water-induced Hf–O bond scission in aqueous Hf(OH)3-OHf(OH)3 (a molecular model of HfO2), hydrolytic cleavage in neat water with 3 additional explicit waters
functional: ωB97M-V/SMD//B3LYP-D4
remark: this method missed its lab check; the change with temperature is unreliable; the metal has fewer neighbors than in many solids, so may react far more easily than its film; the metal may hold too few waters; ωB97M-V's barriers on metals are below measured ones; forms with a further bridge, which can be much lower, were left out
Gibbs free energy barrier at 80 °C (largest rise from the reactants or any preceding minimum): 67.2 kJ mol⁻¹
per-bond log10 TST rate (rate in s⁻¹) in water alone at T = 80 °C: 2.9
Gibbs free energy barrier at 160 °C (largest rise from the reactants or any preceding minimum): 69.3 kJ mol⁻¹
per-bond log10 TST rate (rate in s⁻¹) in water alone at T = 160 °C: 4.6

reaction Rh(CO)* → Rh* + CO* on Rh(111) precovered with 9.9 AlCl per nm², surface cell area 1.01 nm²
functional: rev-vdW-DF2
remark: this method missed its lab check on clean surfaces' barriers; the surface itself rearranges; the layer rearranges into a higher form than its reference, and a lower one may exist
activation energy from the adsorbed reactant: 1.22 eV

amorphous Ga2O3 (a-Ga2O3), O atom (bonded to 4 Ga; 3.08 Å from the defect) at an O vacancy holding one H (charge +1; as H on metal; the missing O was bonded to 3 Ga; nearest metals Ga at 1.7 Å, Ga at 2.0 Å, Ga at 2.0 Å, Ga at 2.9 Å and Ga at 3.1 Å)
functional: DFT-r2SCAN
remark: such values missed their lab check; a learned potential made the glass; the sign means little, as η is near 1
¹⁷O quadrupole coupling C_Q (eQV_zz/h): 2.38 MHz
electric-field-gradient (EFG) asymmetry η: 0.90

TiF4* + AlCl3* -> AlCl3F* + TiF3* on γ-TiAl(110) with Al termination
functional: r²SCAN+rVV10//rev-vdW-DF2
remark: this method puts whole depositions too far uphill; the energy of spin polarization is rev-vdW-DF2's; the slab's lower magnetic state isn't used
surface reaction energy ΔE, each adsorbate in its own cell: 0.90 eV

the gas-phase dissociative ionization e⁻ + NiCl(OH) → NiCl + OH⁺ + 2 e⁻
functional: r²SCAN-D4//ωB97X-D3(BJ)
remark: not checked against measurements
thermodynamic threshold energy at 0 K: 17.09 eV

dissociative electron attachment to gas-phase Al(SiH3)Cl2 forming SiH3⁻ and AlCl2
functional: CCSD(T)//ωB97X-D3(BJ)
remark: not checked against measurements
thermodynamic threshold energy at 0 K: 1.66 eV

a-InGaZnO4 (low density, 5.24 g/cc), Zn atom (bonded to 4 O at 1.91 to 2.03 Å), sample 5, generated by quenching, no defect introduced
functional: r²SCAN with semicore states
remark: such values missed their lab check; a learned potential made the glass
⁶⁷Zn NQCC (C_Q): 35.6 MHz

the aqueous cleavage of the Si-N bond of SiF3-NHSi(OH)3 (a cluster model of silicon nitride) by HF, 3 further explicit waters, etchant at 1 mol/L, associative path
functional: ωB97M-V/SMD//B3LYP-D4
remark: this method missed its lab check
Eel(INT3, adduct) − Eel(separated reactants): -132.8 kJ mol⁻¹
electronic energy of the fourth transition structure (breaking of the Si–N bond) measured from the reactants at infinite separation: -85.4 kJ mol⁻¹
E_elec(PC) rel. to isolated reactants: -140.6 kJ mol⁻¹